First-principles data

Rh4Sb4SeS3 in R3, +3% biaxial strain in the (0001) plane / DFT (PBEsol) / hole mass (harmonic mean over directions): 0.380 m_e / energy relative to the unstrained cell: 23.42 meV/atom / mean in-plane stress, positive in tension: 6.561 GPa
orthorhombic NiPt3S4 in Fmmm, #69 / DFT (PBEsol) / energy of formation: -0.4 eV per atom